Simulation summary

When LaAlSe2 (P21) is calculated with r2SCAN, the lowest ω<sub>opt</sub>(Γ) (< 0 if imaginary) is 78.28 cm-1.
We ran LDA on Ba<sub>4</sub>SiGeS<sub>4</sub>Se<sub>4</sub> (#6) and found that its m<sub>e</sub>* is 0.52 m_0.
We ran PBEsol on Cd<sub>5</sub>S<sub>4</sub>Te (#82) and found that its m<sub>e</sub>* is 0.09 m_0.
When BaSr4N2S2 (C2/m) is calculated with MS-B86bl, the theoretical VBM–CBM gap is 1.1 eV.
When InGa<sub>5</sub>Sb<sub>6</sub> (#156) is calculated with PBEsol, the bulk modulus B is 49 GPa.
We ran r2SCAN on BaHfP<sub>2</sub> (#166) (remark: without LO-TO splitting) and found that its highest-frequency Γ mode without LO–TO splitting is 321 cm-1.
When SrAg<sub>2</sub>PbS<sub>4</sub> (#121) is calculated with PBEsol, the volume is 23 Å3/atom.
When Mo3S3Se2Te (Cm) (-0.75% biaxial strain in the (001) plane) is calculated with HSE06+D3(BJ), the theoretical direct gap E<sub>g</sub>,dir is 1.750 eV, the energy relative to the unstrained structure is 1.702 meV atom⁻¹ and the half-trace of the in-plane stress tensor (compression negative) is -2.019 GPa.